Calculated properties

Calculations on a chlorine–vacancy defect pair (Cl_O–V_O) in wurtzite BeO (in the lowest form on its migration path) with r²SCAN (remark: the pair may not be bound; a rival form or path lies close; not checked against measurements) yield a relaxation volume for q = +3, EF at the VBM of 18.5 Å^3 and a relaxation volume for q = +3, EF at the CBM of 42.2 Å^3.
With r²SCAN, we obtain for a calcium–manganese defect pair (Ca_Ga–Mn_Ga) in GaN (in its lowest form at each charge) (remark: not checked against measurements) a relaxation volume for q = -1, EF at the VBM of 11.9 Å^3, a relaxation volume for q = -1, EF at the CBM of 6.2 Å^3, a biaxial strain coefficient of the formation energy ((001) plane, tensile strain positive) in charge state -1, Fermi energy at the valence-band maximum of -264 meV/%, a rate of change of the formation energy with uniaxial-stress tensile strain along [100], q = -1, Fermi energy at the valence band edge, lowest value over orientations of -101 meV/% and a max ∂E_form/∂ε for [100] uniaxial stress, tension positive, maximum taken over orientations, charge state q = -1, εF = VBM of -83 meV/%.
With r²SCAN, we obtain for a tin–zinc defect pair (Sn_Si–Zn_Si) in Si (in its lowest form at each charge) (remark: the spin is unsure) an Ω_rel at q = 0 of 12.1 Å^3, a strain derivative of the formation energy in charge state 0 under tensile biaxial strain in the (001) plane of -92 meV/%, a strain derivative of the defect formation energy for uniaxial stress along [110] (tensile strain positive), charge state 0, minimum over defect orientations of -100 meV/% and a highest slope of formation energy vs. tensile strain among defect orientations, uniaxial stress along [110], charge 0 of 14 meV/%.
With DD-r²SCAN, we obtain for a hafnium–yttrium defect pair (Hf_Al–Y_Al) in corundum (Al₂O₃) (in its lowest form at each charge) (remark: not checked against measurements) a relaxation volume for q = -1, EF at the VBM of 28.4 Å^3, a relaxation volume for q = -1, EF at the CBM of 20.4 Å^3, a biaxial strain coefficient of the formation energy ((001) plane, tensile strain positive) in charge state -1, Fermi energy at the valence-band maximum of -856 meV/%, a rate of change of the formation energy with uniaxial-stress tensile strain along [100], q = -1, Fermi energy at the valence band edge, lowest value over orientations of -346 meV/% and a max ∂E_form/∂ε for [100] uniaxial stress, tension positive, maximum taken over orientations, charge state q = -1, εF = VBM of -267 meV/%.
Calculations on a silicon–fluorine defect pair (Si_C–Fᵢ) in 4H-SiC (in its lowest form at each charge) with DD-r²SCAN (remark: not checked against measurements) yield a relaxation volume for q = +3, EF at the VBM of 17.2 Å^3, a relaxation volume for q = +3, EF at the CBM of 18.6 Å^3, a biaxial strain coefficient of the formation energy ((001) plane, tensile strain positive) in charge state +3, Fermi energy at the valence-band maximum of -756 meV/%, a rate of change of the formation energy with uniaxial-stress tensile strain along [100], q = +3, Fermi energy at the valence band edge, lowest value over orientations of -319 meV/% and a max ∂E_form/∂ε for [100] uniaxial stress, tension positive, maximum taken over orientations, charge state q = +3, εF = VBM of -267 meV/%.
With r²SCAN, we obtain for a phosphorus–titanium defect pair (P_Si–Ti_Hf) in zircon-type HfSiO₄ (in its lowest form at each charge) (remark: not checked against measurements) a relaxation volume for q = -1, EF at the VBM of 2.7 Å^3 and a relaxation volume for q = -1, EF at the CBM of -1.2 Å^3.
With DD-r²SCAN, we obtain for Sn on Hf's site next to interstitial N in monoclinic HfO2 in P21/c (in its lowest form at each charge) (remark: not checked against measurements) a relaxation volume for q = -3, EF at the VBM of 9.2 Å^3, a relaxation volume for q = -3, EF at the CBM of 5.5 Å^3, a biaxial strain coefficient of the formation energy ((001) plane, tensile strain positive) in charge state -3, Fermi energy at the valence-band maximum of 11 meV/% and a first derivative of the defect formation energy with respect to tensile strain, [100] uniaxial stress, q = -3, Fermi level pinned at the top of the valence band of -110 meV/%.
Calculations on migration of the argon interstitial in trigonal Ni₂Al₃ in P-3m1 (at the highest saddle for diffusion in three dimensions, Ar next to 4 Al and 3 Ni, host Ni/Al displaced off the lattice sites) with r²SCAN (remark: rough, from a coarse k-mesh) yield an Ω_rel of 22.1 Å^3.